First-principles data

Hf2ZrRh (No. 123) was studied in LDA, where its cell volume per atom equals 18.4 Å³/atom.

LaCo4Al3 (No. 166) was studied in r²SCAN, where its cell volume per atom equals 14.4 Å³/atom.

Within LDA, MgSbSeSI (No. 12) is found to have a cell volume per atom of 24.7 Å³/atom.

Within r2SCAN+rVV10, MgY2HfO6 (No. 146) is found to have a cell volume per atom of 12.6 Å³/atom.